Simulation summary

| crystal | symmetry | method | calculated VBM–CBM gap [eV] |
|---|---|---|---|
| K2MoO4 | C2/m | HSE06 | 5.9 |
| orthorhombic Nb8O9N7 | Pmm2, #25 | r2SCAN | 0.0 |
| cubic Cu2WTe4 | I-43m, #217 | HSE06 | 1.1 |
| rhombohedral Sr4O3F2 | R-3m, #166 | HSE06 | 5.4 |